{"compound": "Zr₆Al₇", "space_group": "R3̄m, rhombohedral", "method": "r2SCAN", "nearest-neighbour Zr–Zr distance [Å]": 2.63, "nearest-neighbour Al–Al distance [Å]": 2.65, "minimum Zr–Al interatomic distance [Å]": 3.01}
{"compound": "MnAgZn2", "space_group": "P4/mmm", "method": "r2SCAN", "absorptive part ε2 of the interband dielectric function averaged from 800 to 2500 nm": 43}